## the gas-phase dissociation Ag(PF3)⁺ → Ag⁺ + PF3
ωB97M-V//ωB97X-D3(BJ) results
remark: not checked against measurements
dissociation energy at 0 K: 1.02 eV

## the gas-phase dissociation SbH2(SH)⁺ → SbH2⁺ + SH
ωB97M-V//ωB97X-D3(BJ) results
remark: not checked against measurements
dissociation energy at 0 K: 2.16 eV

## gas-phase dissociation AsH2(NMe2)⁻ → AsH2⁻ + NMe2
ωB97M-V//ωB97X-D3(BJ) results
remark: not checked against measurements; the ion is at best metastable
dissociation energy at 0 K: 0.31 eV

## gas-phase cleavage of the Pd⁺–Br bond in PdBr⁺ to give Pd⁺ and Br
ωB97M-V//ωB97X-D3(BJ) results
remark: not checked against measurements; includes a large, rough spin-orbit shift
dissociation energy at 0 K: 1.29 eV

## the gas-phase dissociation AsCl2(NHtBu)⁺ → AsCl2⁺ + NHtBu
ωB97M-V//ωB97X-D3(BJ) results
remark: not checked against measurements; the ion is at best metastable
dissociation energy at 0 K: 2.79 eV

## gas-phase dissociation HfPhCl3⁺ → HfCl3⁺ + Ph
ωB97M-V//ωB97X-D3(BJ) results
remark: not checked against measurements
dissociation energy at 0 K: 2.64 eV

## PBr₂⁺ + Cl dissociation pathway of isolated PClBr₂⁺
ωB97M-V//ωB97X-D3(BJ) results
remark: not checked against measurements
dissociation energy at 0 K: 2.13 eV

## the gas-phase dissociation Se(tBu)Cl⁺ → Se(tBu) + Cl⁺
ωB97M-V//ωB97X-D3(BJ) results
remark: not checked against measurements
dissociation energy at 0 K: 7.34 eV

## gas-phase dissociation Ir(C5Me5)(C2H4)2⁺ → Ir(C2H4)2⁺ + C5Me5
ωB97M-V//ωB97X-D3(BJ) results
remark: not checked against measurements; a ground state's spin is unsure
dissociation energy at 0 K: 5.01 eV

## gas-phase dissociation NHEt⁺ (rearranged) → C2H5 + NH⁺, parent molecule: ethylaminyl radical
ωB97M-V//ωB97X-D3(BJ) results
remark: not checked against measurements; a ground state's spin is unsure
dissociation energy at 0 K: 11.52 eV

## gas-phase dissociation ZnCl2(SMe2)⁻ → ZnCl(SMe2)⁻ (as loosely held pieces) + Cl
ωB97M-V//ωB97X-D3(BJ) results
remark: not checked against measurements
dissociation energy at 0 K: 3.32 eV

## gas-phase dissociation ZnH(OMe)⁺ → ZnH + OCH3⁺ (rearranged)
ωB97M-V//ωB97X-D3(BJ) results
remark: not checked against measurements
dissociation energy at 0 K: 1.52 eV

## gas-phase dissociation AsH2(OMe)⁻ → AsH2 + OCH3⁻
ωB97M-V//ωB97X-D3(BJ) results
remark: not checked against measurements; the ion is at best metastable
dissociation energy at 0 K: 0.91 eV

## the gas-phase dissociation SnF4(NHMe2)⁺ (in loosely held pieces) → SnF3(NHMe2)⁺ + F
ωB97M-V//ωB97X-D3(BJ) results
remark: not checked against measurements
dissociation energy at 0 K: 2.88 eV

## the gas-phase dissociation RuCl4⁻ → RuCl3 + Cl⁻
ωB97M-V//ωB97X-D3(BJ) results
remark: not checked against measurements
dissociation energy at 0 K: 3.06 eV

## V(OH)⁺ → V⁺ + OH (gas phase)
ωB97M-V//ωB97X-D3(BJ) results
remark: not checked against measurements
dissociation energy at 0 K: 4.19 eV

## gas-phase dissociation CuCp(NCMe)⁺ → Cu(NCMe) + Cp⁺, NCMe: acetonitrile
ωB97M-V//ωB97X-D3(BJ) results
remark: not checked against measurements
dissociation energy at 0 K: 5.11 eV

## gas-phase bond cleavage in NbH₅⁻ yielding NbH₄ + H⁻
ωB97M-V//ωB97X-D3(BJ) results
remark: not checked against measurements
dissociation energy at 0 K: 3.30 eV

## gas-phase dissociation AlH2(SMe)⁺ → AlH2 + SMe⁺
ωB97M-V//ωB97X-D3(BJ) results
remark: not checked against measurements
dissociation energy at 0 K: 4.13 eV

## gas-phase dissociation SiF4(PMe3)⁻ (in loosely held pieces) → SiF3(PMe3) + F⁻
ωB97M-V//ωB97X-D3(BJ) results
remark: not checked against measurements; the ion is at best metastable; a dipole-bound anion wouldn't show in this basis
dissociation energy at 0 K: 2.99 eV

## the gas-phase dissociation SOBr⁻ → SBr + O⁻
ωB97M-V//ωB97X-D3(BJ) results
remark: not checked against measurements; a ground state's spin is unsure
dissociation energy at 0 K: 5.19 eV

## gas-phase bond cleavage in AsFCl⁻ yielding AsF + Cl⁻
ωB97M-V//ωB97X-D3(BJ) results
remark: not checked against measurements
dissociation energy at 0 K: 1.21 eV

## In(OH)⁺ → In⁺ + OH (gas phase)
ωB97M-V//ωB97X-D3(BJ) results
remark: not checked against measurements
dissociation energy at 0 K: 0.66 eV

## gas-phase dissociation HfCl2(OEt)⁻ → HfCl2⁻ + OEt
ωB97M-V//ωB97X-D3(BJ) results
remark: not checked against measurements; a structure keeps a stray imaginary mode
dissociation energy at 0 K: 4.76 eV

## OH⁻ loss from Nb(OH)₃⁻ to form Nb(OH)₂ in the gas phase
ωB97M-V//ωB97X-D3(BJ) results
remark: not checked against measurements
dissociation energy at 0 K: 3.19 eV

## gas-phase bond cleavage in GaCl₂(NC₄H₈)⁻ yielding GaCl(NC₄H₈) + Cl⁻, ligand: pyrrolidino
ωB97M-V//ωB97X-D3(BJ) results
remark: not checked against measurements
dissociation energy at 0 K: 1.99 eV

## the gas-phase dissociation SbF2⁻ → SbF + F⁻
ωB97M-V//ωB97X-D3(BJ) results
remark: not checked against measurements
dissociation energy at 0 K: 2.58 eV

## gas-phase Br⁻ elimination from NClBr⁻ (a complex of weakly interacting fragments) to form NCl
ωB97M-V//ωB97X-D3(BJ) results
remark: not checked against measurements
dissociation energy at 0 K: 0.41 eV

## the gas-phase dissociation Si(NHSiMe3)⁺ → Si⁺ + NHSiMe3
ωB97M-V//ωB97X-D3(BJ) results
remark: not checked against measurements
dissociation energy at 0 K: 6.61 eV

## gas-phase dissociation HfH(NMe2)2⁻ → Hf(NMe2)2⁻ + H
ωB97M-V//ωB97X-D3(BJ) results
remark: not checked against measurements
dissociation energy at 0 K: 3.08 eV

## gas-phase dissociation WO2(OH)(OtBu)⁺ → WO(OH)(OtBu)⁺ + O
ωB97M-V//ωB97X-D3(BJ) results
remark: not checked against measurements
dissociation energy at 0 K: 4.25 eV

## the gas-phase dissociation CHClBr⁺ → CHCl⁺ + Br
ωB97M-V//ωB97X-D3(BJ) results
remark: not checked against measurements
dissociation energy at 0 K: 3.88 eV